Calculations on orthorhombic LaYZr2O7 (Imma) with r2SCAN yield a B0 of 173 GPa.

Calculations on fluor-topaz (Al2SiO4F2) with r2SCAN yield a B0 of 165 GPa. Measurements on it find a bulk modulus of 170.1 GPa (topaz, single crystal, 293 K, Reuss value from single-crystal elastic constants).

Calculations on tetragonal SrAgAl6 (P4/mmm) with r2SCAN yield a B0 of 66 GPa.

Calculations on monoclinic La2Ru2Sn2N (C2/m) with r2SCAN yield a B0 of 91 GPa.

With r2SCAN, we obtain for cubic Cu6GeMoS8 (F-43m) a B0 of 86 GPa.

Calculations on tetragonal Cr2Pt9Zn (P4/mmm) with r2SCAN yield a B0 of 237 GPa.

With r2SCAN, we obtain for orthorhombic La3Al2 (Immm) a B0 of 47 GPa.

With r2SCAN, we obtain for tetragonal CoSn2 (I4/mcm) a B0 of 105 GPa.

Calculations on rhombohedral CoCr2GeO6 (R3) with r2SCAN+U yield a B0 of 221 GPa.

Calculations on Mg2VWO6 (P1) with r2SCAN+U yield a B0 of 189 GPa.

With r2SCAN, we obtain for μ-Nb6Fe7 (R-3m) a B0 of 175 GPa.

Calculations on tetragonal Hf3Pd4In (P4/mmm) with r2SCAN yield a B0 of 150 GPa.

With r2SCAN, we obtain for cubic La2MnGa6 (Fm-3m) a B0 of 70 GPa.

With r2SCAN, we obtain for monoclinic Cs2Ga2O(BO3)2 (P2_1/c) a B0 of 35 GPa.

With r2SCAN, we obtain for Ba3Rh3Sn (Cmcm) a B0 of 50 GPa.

Calculations on monoclinic Sr2PtTeO6 (C2/m) with r2SCAN yield a B0 of 128 GPa.